Simulation summary

crystal; space group; system; functional; remark; solute–vacancy binding enthalpy at 0 K (positive when the pair is bound) [eV]
tetragonal Ru2Al3; I4/mmm, #139; vacancy-mediated migration of vanadium, Ru-site substitutional–vacancy pair, vacancy also on the Ru site; PBEsol on r²SCAN geometries; not checked against measurements; 0.17
cubic nickel monoaluminide (NiAl); Pm-3m, #221; vacancy-mediated migration of niobium, Ni-site substitutional–vacancy pair, vacancy also on the Ni site; PBEsol on r²SCAN geometries; not checked against measurements; 0.16
hexagonal Ti2AlN; P63/mmc, #194; vacancy-mediated migration of gallium, Al-site substitutional–vacancy pair, vacancy also on the Al site; RPBE on r²SCAN geometries; not checked against measurements; 0.06
cubic ruthenium monoaluminide (RuAl); Pm-3m, #221; vacancy-mediated migration of rhodium, Al-site substitutional–vacancy pair, vacancy also on the Al site; PBEsol on r²SCAN geometries; "not checked against measurements; a lower, disordered structure isn't counted; the vacancy wasn't relaxed in its final electronic state; in the lowest pair an atom of Ru has filled the Al vacancy and left its own site empty"; 0.83
hexagonal titanium diboride (TiB2); P6/mmm, #191; vacancy-mediated migration of manganese, Ti-site substitutional–vacancy pair, vacancy also on the Ti site; PBEsol on r²SCAN geometries; "not checked against measurements; may not be converged with the cell's size"; 0.36
OsAl; Pm-3m; Be migration by the vacancy mechanism, on Al's site, paired with a vacancy of Al; optB86b-vdW on r²SCAN geometries; "not checked against measurements; in the lowest pair an atom of Os has filled the Al vacancy and left its own site empty"; 0.03
cubic cobalt disilicide (CoSi2); Fm-3m, #225; vacancy-mediated migration of gallium, Si-site substitutional–vacancy pair, vacancy also on the Si site; RPBE on r²SCAN geometries; "not checked against measurements; a structure wasn't relaxed in its final electronic state"; 0.10
orthorhombic iridium monosilicide (IrSi); Pnma, #62; vacancy-mediated migration of lanthanum, Si-site species + V_Si pair, cell setting with b < a < c; PBEsol on r²SCAN geometries; "not checked against measurements; may not be converged with the cell's size; the host rearranges differently round the pair and the lone vacancy; in the lowest pair an atom of Ir has filled the Si vacancy and left its own site empty"; 2.60
Ti3SiC2; P63/mmc; Sb migration by the vacancy mechanism, on Si's site, paired with a vacancy of Si; PBEsol on r²SCAN geometries; not checked against measurements; 0.11
Ti2N; P42/mnm; Bi migration by the vacancy mechanism, on Ti's site, paired with a vacancy of Ti; DFT-r2SCAN; "not checked against measurements; the host rearranges differently round the pair and the lone vacancy"; 2.91